Simulation summary

Task: estimate the PBEsol+DMFT result for Ru2Ni3Cu2 [R-3m].
Answer: largest paramagnetic-state d-shell local moment at long times 0.328 Bohr magnetons and largest unscreened (instantaneous) d-shell local moment 1.577 Bohr magnetons

Q: What does PBEsol+SOC give for trigonal plutonium(III) oxysulfide (Pu2O2S) [#164] (remark: doubtful: the moment doesn't fit the electron count, so bands are partly filled on this k-mesh)?
A: The maximum local spin moment is 4.550 Bohr magnetons and the largest magnitude of the atomic orbital moment μ_L is 2.122 Bohr magnetons.